Simulation summary

a shorted capacitor of wurtzite Al0.86B0.14N (0001) between Ru(0001) electrodes, 8 cation planes thick, ordered alloy with zigzag chains of the rarer cation, hcp Ru strained to fit the film, single domain / HSE06 band edges on the r2SCAN+rVV10 line-up (remark: this method missed its lab check; an interface reacted) / electron injection barrier at the electrode from which the polarization points away: 3.04 eV / Schottky barrier for electrons ΦBn (P toward the contact): 3.68 eV / hole barrier height for polarization directed away from the interface: 2.91 eV / p-type SBH (polarization into the interface): 2.26 eV
Si0.5Ge0.5(100)-(2×1), with one F on each dimer atom, etch step F(g) → F (on the site's own Si), with the surface's Si-Si parted (the first reaction of F• near the Si-Ge dimer bond of (*GeF)(*Si)2SiF), at a site where one Si atom starts bonded to F at 1.59, Si at 2.35, Si at 2.36, Ge at 2.47 Å, 1.22 nm² cell / HSE06-D3(BJ)//r2SCAN+rVV10 (remark: not checked against measurements; its electronic state is in doubt; one random arrangement of the alloy) / ΔE from the separated reactants to the product: -3.38 eV
a-Si:H with 10 at.% H (H₁₂Si₁₀₈ model), reaction Si-H + HBr → Si-Br + H2 of one molecule with one Si-H bond, at one 1.5 Å bond picked as typical, with the attacked Si bonded to H at 1.50, Si at 2.33, Si at 2.35 and Si at 2.48 Å, and the leaving H to 1 Si, at the transition state / r2SCAN+rVV10 (remark: a learned potential made the glass) / net Bader charge of the silicon atom under attack: 0.12 e / leaving H Bader charge: -0.30 e / Bader charge of the bromine from the molecule: -0.55 e / Bader charge on the transferred H atom: 0.15 e
TiSi₂O₆ (amorphous), one HCl molecule, lowest-energy interstitial site of one cell, centre 2.96 Å from the nearest pristine host atom, shortest contact with the host H···O 1.66 Å / rev-vdW-DF2 on r2SCAN+rVV10 geometries (remark: not checked against measurements; a learned potential made the glass; for the intact gas, which may also react with the glass) / E(host + dissolved gas) − E(host) − E(free gas): -0.49 eV
interstitial Ag in amorphous GeSe, charge state q = +1, arithmetic mean over cells / PBEsol on r2SCAN geometries (remark: not checked against measurements; a learned potential made the glass) / ΔE‡ for 10 Å migration from the lowest-energy site: 0.53 eV
SiO2 on the polar faces of GaN, O vacancy with added 2 F (charge 0; 0.9 Å into the amorphous SiO2 from the interface at the Ga face (0001) of GaN; nearest its centre are F at 1.1 Å, F at 1.5 Å and Si at 2.0 Å) in a stack / PBEsol on HSE06 geometries (remark: atoms' shifts narrowly missed their lab check; one small model of the interface) / change in initial-state Si 2p binding energy caused by the defect at one atom 2.0 Å from its centre: 0.64 eV / change in initial-state Ga 2p binding energy caused by the defect at one atom 2.2 Å from its centre: -0.91 eV / change in initial-state O 1s binding energy caused by the defect at one atom 2.5 Å from its centre: 0.22 eV / change in initial-state N 1s binding energy caused by the defect at one atom 2.5 Å from its centre: 0.41 eV / change in initial-state Ga 2p binding energy caused by the defect at one atom 2.5 Å from its centre: 0.28 eV / change in initial-state O 1s binding energy caused by the defect at one atom 2.6 Å from its centre: 0.32 eV
cubic Ru-Al compound RuAl (space group #221), Y diffusing by the vacancy mechanism, replacing ruthenium, with a ruthenium-site vacancy as its partner / PBEsol on r2SCAN geometries (remark: not checked against measurements) / solute–vacancy binding energy (positive = attractive): 0.19 eV
freestanding anatase (I41/amd) TiO₂ (101) slab with 6 cation layers, 2×1 surface cell, unpassivated surfaces, 1 La_Ti and 1 F_O co-doping per 39 Å² supercell, dopants in the central layers of the slab / PBEsol on r2SCAN+rVV10 geometries (remark: not checked against measurements) / solution energy (taking up hexagonal La2O3 and HF and giving off rutile TiO2 and H2O): 0.864 eV per La / magnitude of the doping-induced change in the vacuum-level step: 0.04 eV
gas-phase protolysis Mo((CH3)3CN)2(N(CH3)2)2 + CH3CH(CH3)OH → Mo(CH3CH(CH3)O)((CH3)3CN)2(N(CH3)2) + HN(CH3)2 / PW6B95-D3(BJ)//ωB97X-D3(BJ) (remark: the same calculation in ωB97M-V missed its lab check on activation energies) / enthalpy barrier at 298 K with respect to the free reactants on the singlet potential energy surface: 4.3 kJ mol⁻¹
beta-Ga₂O₃ (space group #12), C–Li complex (C_O–Li_Ga), charge +1, spin 1/2, on the Ga site with 6 O at a mean 2.00 Å and the O site with 4 Ga at a mean 2.01 Å, about Cs symmetry, nucleus: O with 3 Ga at 1.83 to 1.88 Å, 2.62 Å from the atom with the most spin / HSE06 hybrid DFT (remark: this charge is never the stable one) / integrated p spin density inside the atomic PAW sphere: 0.028 electrons
HF₂⁻-mediated Si–N bond breaking with NH₄⁺ participation in the SiCN model compound Si(CH₃)(OH)₂-NHSiH₃ in water, 3 additional explicit water molecules, 1 M preassociated etchant, associative pathway / ωB97M-V/SMD//B3LYP-D4 (remark: this method missed its lab check; ωB97M-V's Si-N barriers are far below those from measured etch rates) / Gibbs free energy barrier at 25 °C (largest rise from the reactants or any preceding minimum): 61.2 kJ mol⁻¹ / log10 of the reaction rate per bond in 1/s from the Eyring equation at 25 °C with the preassociated etchant complex at 1 M: 2.1
cubic InP (indium phosphide) (space group #216), Ti_In at the In core of the 90° Shockley partial dislocation, Burgers vector 1/6⟨112⟩, line along ⟨110⟩, glide plane (111), core structure: glide set, with the double-period reconstruction, one defect per 16.7 Å of line / HSE06 on r2SCAN geometries (remark: not checked against measurements) / equilibrium charge state q at the dislocation core for EF = E_VBM + 64% of Eg: 1 e / lowest-formation-energy charge state in the bulk crystal, EF − EV = 64% of Eg: 0.00 e / (+1/0) transition level above the bulk valence band maximum for the defect in bulk material: 0.59 eV
vapor-phase ligand metathesis of TiH₃F with SiH₄ giving TiH₄ and SiH₃F / ωB97X-D3(BJ) / bond length r(Ti–F) (reactant 1, reacting bond): 1.74 angstrom / Ti–F Mayer bond order in the first reactant (reacting bond): 1.00 / Hirshfeld charge q_Ti in reactant 1: 0.62 e / Si–H interatomic distance for the bond undergoing reaction in the second reactant: 1.48 angstrom / MBO(Si–H) for the reacting bond in the second reactant: 0.96 / Hirshfeld charge on Si in the second reactant: 0.29 e
gas-phase protolysis Ru(CH3)Cp(CO)2 + CH3OH → Ru(CH3O)(CH3)(CO)2 + CpH / ωB97X-D3(BJ) / entropy of reaction at 298 K and 1 bar: 27.5 J/(mol K) / ZPE contribution to the enthalpy of reaction: -4.0 kJ mol⁻¹
the reaction CH3CH2OH* → CH2CH2OH* + H* on Ir(111) precovered with 1.9 (EtCp) per nm², 1.61 nm² cell / RPBE//rev-vdW-DF2 / activation barrier relative to the adsorbed reactant: 1.42 eV / reverse reaction barrier with respect to separately adsorbed products: 1.19 eV
clean Ta(110), ordered monolayer of the phosphonic acid C6H2F5O3P (R-PO(OH)2 → RPO3H* + ½ H2, R = pentafluorophenyl), grafting density 3.72 molecules/nm², 2 per simulation cell / optB88-vdW on rev-vdW-DF2 geometries (remark: this kind of calculation missed its lab check; such changes were mostly too negative; noisy by about 0.05 eV) / change in work function after coating (Δφ): -0.94 eV
amorphous InGaZnO_x (In/Ga/Zn molar ratio 3/1/2), O atom (neighbours Ga at 1.95 Å (which has 5 O), Zn at 1.97 Å (4 O), In at 2.17 Å (6 O), In at 2.43 Å (6 O)), pristine structure from quench run 2, 1 eV line broadening, absolute energy scale set by the measured peak of ZnO / r2SCAN with a full core hole (remark: not checked against measurements; a learned potential made the glass) / O K-edge absorption cross section at the 1st of 5 peaks: 0.84 Mb / O K-edge XANES peak height (absolute cross section, 2nd of 5 peaks): 0.99 Mb / oxygen K-edge X-ray absorption cross section at peak 3 of 5: 1.01 Mb / O K-edge NEXAFS peak height (absolute cross section, 4th of 5 peaks): 0.66 Mb / O K-edge NEXAFS peak height (absolute cross section, 5th of 5 peaks): 0.32 Mb
NiCp2 adsorbed on Ni/Si-terminated NiSi(111) precovered with 7.8 Ni per nm², slab cell with a surface area of 1.54 nm² / optB88-vdW//rev-vdW-DF2 (remark: the same calculation in rev-vdW-DF2 missed its lab check on clean surfaces; an adsorbate's ring lies on the surface, and has nearly left its metal) / adsorption energy E_ads (negative = bound): -3.23 eV
amorphous InGaZnO_x (In/Ga/Zn molar ratio 1/4/1), O atom (bonded to 2 In, 1 Ga and 1 Zn; 3.89 Å from the defect) at an O vacancy holding one H (charge -1; as H on metal; the missing O was bonded to 3 Ga and 1 Zn; nearest metals Ga at 1.5 Å, Ga at 1.8 Å, Zn at 2.2 Å, Ga at 2.4 Å and Zn at 3.4 Å) / r2SCAN meta-GGA (remark: not checked against measurements; a learned potential made the glass; it may ionize in a larger cell; metals trap two of the electrons, and in HSE06 such forms are almost never as stable as charge +1; without the cell's charged background, about 0.2 eV higher per unit of positive charge; with the core hole its sign may differ) / initial-state ΔBE(O 1s) vs. the O mean in the defect-free film: -0.13 eV / ΔEB(O 1s, initial state) with respect to the same site in the defect-free cell: 0.04 eV
tetragonal ordered Mg₀.₅Zn₀.₅Se (space group #115), Re-on-Zn substitution, alloy with an ordered atomic arrangement / HSE06 hybrid DFT / lowest stable charge state q: 0.00 e
reaction Ti(CH3)Cl3* + H* → TiCl3* + CH4* on Al-terminated γ-TiAl(110) precovered with 8.8 H per nm², slab cell with a surface area of 1.37 nm² / rev-vdW-DF2 (remark: this method missed its lab check on clean surfaces' barriers) / activation barrier from reactants adsorbed at infinite separation: 0.89 eV / transition-state energy relative to that on the clean surface, both referenced to the gas phase: -0.26 eV
WC (space group P-6m2), Fe migration by the interstitial mechanism / r2SCAN meta-GGA / Bader charge on Fe in the most stable configuration: -0.13 e / local magnetic moment on Fe in the most stable configuration: 0.84 μ_B / ground-state relaxation volume: 13.6 Å3 / shortest Fe-C distance in the lowest-energy state: 1.84 angstrom / shortest Fe-W distance in the lowest-energy state: 2.32 angstrom
unpassivated TiN(100) surface, reaction Zr(NMe2)4 → Zr(NMe2)3* + NMe2* (dissociative adsorption), in-plane supercell area 1.16 nm² / transition-state theory on rev-vdW-DF2//r2SCAN+rVV10 (remark: r2SCAN+rVV10 missed its lab check on barriers; crowded by its periodic images; its electronic state is in doubt) / log10(k/s⁻¹) from the adsorbed state at 100 °C: -1.8 / log10(k/s⁻¹) from the adsorbed state at 200 °C: 1.3 / log10(k/s⁻¹) from the adsorbed state at 300 °C: 3.3 / log10(k/s⁻¹) from the adsorbed state at 400 °C: 4.7
tetragonal Cu-Al compound CuAl₂ (space group #140), randomly distributed F interstitials, 11.9 defects per 100 lattice sites / DFT (PBEsol) (remark: a cell changed shape, which a film might not allow) / typical dNN(F–F): 4.34 angstrom / typical interatomic distance from fluorine to the closest copper atom: 3.24 angstrom / typical interatomic distance from fluorine to the closest aluminum atom: 1.81 angstrom / typical dNN(Cu–Cu): 2.55 angstrom / typical interatomic distance from copper to the closest aluminum atom: 2.51 angstrom / typical dNN(Al–Al): 2.73 angstrom
hexagonal V₂AlC (vanadium aluminum carbide) (space group #194), Fe-on-C substitution / r2SCAN meta-GGA / Fe magnetic moment: 0 μ_B / trace of the relaxation volume tensor: 12.0 Å3 / nearest Fe–V separation: 2.05 angstrom
a shorted capacitor of polar (Pca21) Hf0.5Zr0.5O2 (001) between Au(110) electrodes, 8 cation planes thick, ordered alloy, fcc Au strained to fit the film, abrupt single-domain model, polarization counted from cubic fluorite / PBEsol with a finer k-mesh on r2SCAN+rVV10 geometries (remark: the same calculation in r2SCAN+rVV10 missed its lab check; the electrode is strained by up to 6.0%; an electrode reconstructed; includes any change in the interface's bonding) / ferroelectric modulation of the electron barrier height (polarisation away from minus towards the electrode): -0.09 eV
amorphous InGaZnO_x (In/Ga/Zn molar ratio 1/3/6), Zn atom (bonded to 4 O; 3.67 Å from the defect) (the higher in shift of 2 such) at interstitial H (charge -1; as H on metal; nearest metals Zn at 1.7 Å, Zn at 1.9 Å, Zn at 2.0 Å, Zn at 3.1 Å and Zn at 3.4 Å) / r2SCAN meta-GGA (remark: not checked against measurements; a learned potential made the glass; usually not the lowest form at this charge; includes a lasting rearrangement of the glass; without the cell's charged background, about 0.2 eV higher per unit of positive charge; with the core hole its sign may differ) / initial-state ΔBE(Zn 1s) vs. the Zn mean in the defect-free film: 0.02 eV / ΔEB(Zn 1s, initial state) with respect to the same site in the defect-free cell: -0.06 eV
clean GaAs(111)B-(2×2) surface, reaction HCl(g) → Cl* + H* (dissociative adsorption) at two atoms of one trimer (bare As and bare As), in-plane supercell area 1.66 nm² / rev-vdW-DF2//r2SCAN+rVV10 (remark: r2SCAN+rVV10 missed its lab check on barriers; a lower path may exist) / barrier height referenced to the adsorbed state: 1.28 eV / ETS relative to separated reactants: 0.97 eV / reverse activation barrier Ea(rev): 0.03 eV
an O vacancy near the interface of HfO2/SiO2 on Si(001) (model 2), 0.3 Å into the amorphous HfO2 from interface 3, the second interface of SiO2 with HfO2, at a site bonded to 3 Hf / HSE06 hybrid DFT (remark: one site in one model) / total spin magnetisation in charge state +1: 1 μ_B / shortest Hf···Hf separation across the vacancy, charge state +1: 3.45 angstrom / largest local magnetic moment by Hirshfeld analysis, on Hf, charge state +1: 0.36 μ_B
Zn substituting for Ti in amorphous TiSi, unweighted average over sites / r2SCAN meta-GGA (remark: a learned potential made the glass) / QB(Zn): -0.05 e / Bader atomic volume of Zn: 14.7 Å3 / atomic magnetic moment of Zn: 0 μ_B / distance between Zn and the closest atom: 2.50 angstrom
aqueous-phase scission of the titanium–oxygen bond in Ti(OH)F₂-OTi(OH)₃ (a molecular model for TiO₂) by the OH⁻ ion, extra explicit H2O: 3, etchant: 1 mol/L, reaction type: hydrolysis / LC-ωPBE-D3(BJ)/SMD//B3LYP-D4 (remark: this method missed its lab check; includes the metal's uptake of water; the metal may hold too few waters; forms with a further bridge, which can be much lower, were left out) / G_rel of the reactant complex (RC) at 25 °C, with the infinitely separated reactants set to zero: -69.3 kJ mol⁻¹ / ΔGTS relative to the free reactants for Ti–O bond scission at 25 °C: -32.9 kJ mol⁻¹ / G(product complex) − G(separated reactants) at 25 °C: -36.4 kJ mol⁻¹
amorphous InZnO_x (In/Zn = 2/1), In atom (bonded to 6 O; 3.45 Å from the defect) at an O vacancy holding two H (charge 0; as two H on metals; the missing O was bonded to 1 In and 2 Zn; nearest metals Zn at 2.0 Å, In at 2.1 Å, Zn at 2.3 Å, In at 3.4 Å and In at 3.4 Å) / r2SCAN meta-GGA (remark: not checked against measurements; a learned potential made the glass; with the core hole its sign may differ) / initial-state ΔBE(In 1s) vs. the In mean in the defect-free film: -0.14 eV / ΔEB(In 1s, initial state) with respect to the same site in the defect-free cell: -0.29 eV